Formula	Space group	Functional	Remark	Magnetic moment [μB per atom]
Be$_{4}$CoSi	No. 187	r²SCAN	-	0.00
In$_{4}$AgCs	No. 129	r2SCAN+rVV10	-	0.00
Ga$_{2}$Fe$_{2}$S$_{5}$	No. 194	r2SCAN+rVV10	the magnetic order is undecided	0.00
CsTh2I5	Pbcm	r2SCAN+rVV10	-	0.00
Ca3SnSe4	Cmmm	r2SCAN+rVV10	-	0.00
Ni2RhSi6	Immm	GGA-PBEsol	-	0.00
ThTaMoO6	Pc	r2SCAN+U+rVV10	-	0.00
InGd$_{3}$S$_{6}$	No. 58	r²SCAN	-	0.00